Calculated properties

Task: estimate the SCAN+rVV10 result for TiSn₂ [Fddd] (constrained to the MoSn₂ lattice).
Answer: N(E) within ~0.4 eV of E_F 0.666 states/eV per atom

Task: estimate the DFT-r2SCAN result for Sn₆N₆TeS₂ [P-31m].
Answer: N(E) within ~0.4 eV of E_F 0.188 states/eV per atom, single-crystal elastic constant C11 208.8 GPa, single-crystal elastic constant C12 97.33 GPa, single-crystal elastic constant C13 77.01 GPa, single-crystal elastic constant C33 183.1 GPa and single-crystal elastic constant C44 13.79 GPa

Task: estimate the DFT-PBEsol result for MoPdSe4 [P21/c].
Answer: N(E) within ~0.4 eV of E_F 0.569 states/eV per atom, shear modulus (VRH average) 55.79 GPa, modulus of elasticity (Hill average) 144.4 GPa, ν_VRH 0.294, speed of sound (longitudinal, polycrystalline) 5.033 km s⁻¹ and transverse wave speed c_T in a polycrystalline solid 2.717 km s⁻¹

Task: estimate the mBEEF result for FeTl₁₂ [Im-3].
Answer: N(E) within ~0.4 eV of E_F 0.605 states/eV per atom, DOS spin polarization near E_F -23.66 % and largest atomic spin magnetic moment 3.124 Bohr magnetons

Q: What does WC give for NiAg₂Cu₂Ir₂ [P1] (ordering with P1 symmetry, 68% of pairs unlike)?
A: The N(E) within ~0.4 eV of E_F is 1.110 states/eV per atom.

Q: What does DFT-PBEsol give for AgZnTe₂ [Fdd2]?
A: The N(E) within ~0.4 eV of E_F is 0.572 states/eV per atom.

Q: What does DFT-PBEsol give for Sc₃C₂Ge [P6₃/mmc]?
A: The N(E) within ~0.4 eV of E_F is 0.581 states/eV per atom.

Q: What does SOGGA give for Ru₄Rh₂NiAl₇ [C2/m]?
A: The N(E) within ~0.4 eV of E_F is 0.344 states/eV per atom.

Task: estimate the DFT-r2SCAN result for Zr₈Co₄SnSb₃ [Cm].
Answer: N(E) within ~0.4 eV of E_F 0.730 states/eV per atom

Q: What does DFT-r2SCAN give for Fe₈Co₃Pt₂Ni₃ [Amm2] (under biaxial strain of +0.8% in the (100) plane)?
A: The N(E) within ~0.4 eV of E_F is 0.749 states/eV per atom, the DOS spin polarization near E_F is -63.41 % and the largest atomic spin magnetic moment is 3.023 Bohr magnetons.

Q: What does mBEEF give for InGaAl₃O₈ [Cm] (remark: doubtful: the average over energy may be far from the value at the Fermi level itself, and can even change the other way)?
A: The N(E) within ~0.4 eV of E_F is 0.427 states/eV per atom.

Task: estimate the rev-vdW-DF2 result for GeW4Se10 [P-3m1].
Answer: N(E) within ~0.4 eV of E_F 0.467 states/eV per atom

Q: What does PBEsol+D3(BJ) give for C₁₄H₈CuP₆O₂ [P-1] (under 3 GPa pressure)?
A: The N(E) within ~0.4 eV of E_F is 0.098 states/eV per atom.

Q: What does DFT-r2SCAN give for Fe14AlSn [Cmmm]?
A: The N(E) within ~0.4 eV of E_F is 0.636 states/eV per atom, the DOS spin polarization near E_F is -47.74 % and the largest atomic spin magnetic moment is 2.913 Bohr magnetons.

Task: estimate the DFT-HSE06 result for Sn₃Cu₂AgS₈ [R-3m] (constrained to the Ti₃Cu₂AgS₈ lattice).
Answer: N(E) within ~0.4 eV of E_F 0.256 states/eV per atom

Task: estimate the r²SCAN+rVV10 result for Sr₂Fe₂O₅ [Pbcm] (+1.6% [010] uniaxial strain, lateral dimensions fixed).
Answer: N(E) within ~0.4 eV of E_F 0.170 states/eV per atom, DOS spin polarization near E_F -67.32 % and largest atomic spin magnetic moment 3.817 Bohr magnetons
Experiment gives unstrained Sr2Fe2O5 (Pnma) an ordered moment of 4.5 μB (for Fe, 77 K).

Q: What does r²SCAN+rVV10 give for FeZn13 [C2/m] (+1.2% biaxial strain in the (001) plane)?
A: The N(E) within ~0.4 eV of E_F is 0.270 states/eV per atom.

Task: estimate the vdW-DF3-opt2 result for CsPdAu3C6N6 [P312] (remark: doubtful: the average over energy may be far from the value at the Fermi level itself, and can even change the other way).
Answer: N(E) within ~0.4 eV of E_F 0.330 states/eV per atom

Q: What does DFT-r2SCAN give for PdGe₂ [Cmce]?
A: The N(E) within ~0.4 eV of E_F is 0.335 states/eV per atom.

Q: What does DFT (LDA) give for Cr4HfSe8 [P-3m1]?
A: The N(E) within ~0.4 eV of E_F is 0.506 states/eV per atom, the DOS spin polarization near E_F is 43.78 % and the largest atomic spin magnetic moment is 2.632 Bohr magnetons.

Q: What does PBEsol+SOC give for Sr₈Ir₄Fe₃Co [R3m]?
A: The N(E) within ~0.4 eV of E_F is 0.905 states/eV per atom, the largest atomic spin magnetic moment is 2.175 Bohr magnetons and the largest magnitude of the atomic orbital moment μ_L is 0.062 Bohr magnetons.

Task: estimate the vdW-DF-C09 result for MoPt₃S₈ [C2/m] (remark: not the ground state).
Answer: N(E) within ~0.4 eV of E_F 0.353 states/eV per atom, DOS spin polarization near E_F 22.73 % and largest atomic spin magnetic moment 1.267 Bohr magnetons

Task: estimate the DFT-PBEsol result for BaNb₅O₈ [P4/m] (under biaxial strain of -0.75% in the (001) plane).
Answer: N(E) within ~0.4 eV of E_F 0.199 states/eV per atom, strain energy 1.897 meV/atom and mean in-plane stress (negative in compression) -3.262 GPa

Q: What does DFT-PBEsol give for Ru₆Cu₂IrCo₆ [Cm] (remark: not the ground state)?
A: The N(E) within ~0.4 eV of E_F is 1.341 states/eV per atom, the DOS spin polarization near E_F is -12.22 % and the largest atomic spin magnetic moment is 1.349 Bohr magnetons.